First-principles data

rhombohedral calcium metasilicate (space group R-3c, rhombohedral); GGA-PBEsol; bulk modulus B_0 77 GPa [expt.: CaSiO3 (cubic perovskite, Pm-3m): bulk modulus = 236 GPa (300 K, isothermal, compression)]